NiAgSbS3 (P212121, orthorhombic), Ni_Ag, growth conditions giving the lowest defect formation energy by r2SCAN with HSE06 band edges => formation energy with Fermi level in mid gap 0.32 eV
beta-GaSe, Br_Se, growth conditions giving the lowest defect formation energy by r2SCAN+rVV10 with HSE06 band edges => formation energy with Fermi level in mid gap 1.07 eV